First-principles data

CoSc2RuO6 (space group R3) by r2SCAN+U → largest atomic moment 2.60 μB, magnetisation 0.00 T, lead of parallel spins over the best other order -4 meV per magnetic atom